First-principles data

V_O defect in the vicinity of the interface between Al2O3 and the In-terminated (001) surface of InP, 0.1 Å into the amorphous Al2O3 from interface 1, the upper cation-terminated (001) face of InP against Al2O3 by HISS (remark: one site in one model; one charge is only metastable; includes a wider rearrangement of the stack; the same calculation in HSE06 missed its lab check) => trap energy ET − EV for the 0/-1 transition, with respect to the InP valence band 2.03 eV, trap energy ET − EV for the -1/-2 transition, with respect to the InP valence band 2.50 eV